DFT results

| compound | symmetry | case | theory | remark | longitudinal speed of sound in a polycrystal [km/s] | transverse speed of sound in a polycrystal [km/s] | elastic Debye temperature [K] | lab value |
|---|---|---|---|---|---|---|---|---|
| AgSnSb | F-43m | - | r²SCAN | - | 3.098 | 0.876 | 100.1 | - |
| PtPd6Ag | Fm-3m | - | SevenNet-l3i5 (machine-learned potential) | - | 4.323 | 1.999 | 267.8 | - |
| Nb6MoSn | Pm-3 | - | PET-MAD-S 1.6 (machine-learned potential) | - | 4.830 | 2.316 | 293.7 | - |
| Cd2CuZnO4 | P-42m | - | r²SCAN | doubtful: it relaxed to a cell whose proportions differ from the given one's by over 8% | 4.329 | 1.925 | 276.1 | - |
| Rh2Ni2Mg3In | Fmmm | - | HSE06 | - | 5.515 | 3.149 | 426.4 | - |
| iron (Fe) | Fm-3m | under an applied pressure of 2.5 GPa | PET-OMAD-S (machine-learned potential) | - | 7.864 | 4.638 | 715.5 | Fe (Im-3m) at ambient pressure: longitudinal speed of sound = 6 km/s, transverse speed of sound = 3240 m/s (293 K), Debye temperature = 453 K (calorimetric, fitted to heat capacity curve) |
| MgZrPtAg | F-43m | - | SevenNet-0 (machine-learned potential) | - | 3.979 | 1.499 | 192.1 | - |
| Pb3P4 | P-43m | - | PET-OMAD-S (machine-learned potential) | - | 2.363 | 1.402 | 156.4 | - |
| Ti3MoSi2 | Fmm2 | - | PBEsol | - | 7.712 | 4.579 | 615.2 | - |
| SrAu4Sb | F-43m | - | PET-OMat-S (machine-learned potential) | - | 2.917 | 1.220 | 146.1 | - |
| TaMnCoAl | F-43m | - | PBEsol | - | 6.193 | 3.531 | 501.0 | - |
| Mn2CoGa | P4mm | - | PBEsol | doubtful | 6.045 | 3.380 | 498.3 | - |